First-principles data

* Cu substituting for one Si atom at a depth of 1.6 Å in Ni/Si-terminated NiSi(010), indices refer to a cell with b < a < c: BEEF-vdW on rescaled rev-vdW-DF2 geometries (remark: the same calculation in rev-vdW-DF2 missed its lab check on pure metals) substitution energy (Cu taken from solid Cu, Si returned to solid Si) 1.13 eV, segregation energy (from the like site 5.0 Å deep, negative if this site is favored) -0.05 eV
* Mo substituting for one Rh atom at a depth of 0.2 Å in Al/Rh-terminated RhAl(110): RPBE on rescaled rev-vdW-DF2 geometries (remark: the same calculation in rev-vdW-DF2 missed its lab check on pure metals) substitution energy (Mo taken from solid Mo, Rh returned to solid Rh) 2.75 eV, segregation energy (from the like site 4.3 Å deep, negative if this site is favored) 0.17 eV
* Rh(100) slab with a single In-for-Rh substitution at 1.8 Å depth: RPBE on rescaled rev-vdW-DF2 geometries (remark: the same calculation in rev-vdW-DF2 missed its lab check on pure metals) substitution energy (In taken from gaseous InH3 minus 3/2 H2, Rh returned to solid Rh) -1.89 eV, segregation energy (from the like site 3.7 Å deep, negative if this site is favored) -0.04 eV
* Pt in place of one Cu atom in the top plane of the Cu(110) surface: RPBE on rescaled rev-vdW-DF2 geometries (remark: the same calculation in rev-vdW-DF2 missed its lab check on pure metals) substitution energy (Pt taken from solid Pt, Cu returned to solid Cu) -0.33 eV, segregation energy (from the like site 3.7 Å deep, negative if this site is favored) 0.30 eV
* I substituting for one Si atom at a depth of 4.6 Å in Si-terminated NiSi2(111): RPBE on rescaled rev-vdW-DF2 geometries (remark: the same calculation in rev-vdW-DF2 missed its lab check on pure metals) substitution energy (I taken from gaseous HI minus ½ H2, Si returned to solid Si) 4.36 eV
* Si substituting for one Ru atom at a depth of 2.1 Å in Al/Ru-terminated RuAl(110): RPBE on rescaled rev-vdW-DF2 geometries (remark: the same calculation in rev-vdW-DF2 missed its lab check on pure metals) substitution energy (Si taken from solid Si, Ru returned to solid Ru) 0.09 eV, segregation energy (from the like site 4.2 Å deep, negative if this site is favored) -0.66 eV
* Si in place of one W atom 3.1 Å below the Si-terminated tetragonal WSi2(112) surface, Si displaced from the lattice site after relaxation: RPBE on rescaled rev-vdW-DF2 geometries (remark: the same calculation in rev-vdW-DF2 missed its lab check on pure metals; a host atom moved far off its site) substitution energy (Si taken from solid Si, W returned to solid W) 2.87 eV, segregation energy (from the like site 5.1 Å deep, negative if this site is favored) -0.61 eV
* Ge substituting for one Al atom in the outermost atomic layer of Al-terminated Al3Ti(110): r2SCAN+rVV10 on rescaled rev-vdW-DF2 geometries (remark: the same calculation in rev-vdW-DF2 missed its lab check on pure metals) substitution energy (Ge taken from solid Ge, Al returned to solid Al) -0.49 eV, segregation energy (from the like site 5.4 Å deep, negative if this site is favored) -0.44 eV
* F substituting for one Ir atom at a depth of 4.4 Å in Al/Ir-terminated IrAl(110): rev-vdW-DF2 (remark: this method missed its lab check on pure metals) substitution energy (F taken from gaseous HF minus ½ H2, Ir returned to solid Ir) 2.65 eV
* F in place of one Ta atom 3.3 Å below the Si-terminated TaSi2(10-12) surface, F relaxes off the site: rev-vdW-DF2 (remark: this method missed its lab check on pure metals; a host atom moved far off its site; metastable, as the impurity lies lower away from the site) substitution energy (F taken from gaseous HF minus ½ H2, Ta returned to solid Ta) 4.05 eV, segregation energy (from the like site 4.2 Å deep, negative if this site is favored) -0.15 eV
* Cl substituting for one Si atom at a depth of 0.5 Å in Si-terminated tetragonal MoSi2(112), Cl displaced from the lattice site after relaxation: BEEF-vdW on rescaled rev-vdW-DF2 geometries (remark: the same calculation in rev-vdW-DF2 missed its lab check on pure metals) substitution energy (Cl taken from gaseous HCl minus ½ H2, Si returned to solid Si) -0.22 eV, segregation energy (from the like site 4.4 Å deep, negative if this site is favored) -4.25 eV
* single S-for-Nb substitution 1.2 Å under the terminating Si plane of NbSi2(10-12), S displaced from the lattice site after relaxation: rev-vdW-DF2 (remark: this method missed its lab check on pure metals; metastable, as the impurity lies lower away from the site) substitution energy (S taken from gaseous H2S minus H2, Nb returned to solid Nb) 1.36 eV, segregation energy (from the like site 4.1 Å deep, negative if this site is favored) -2.40 eV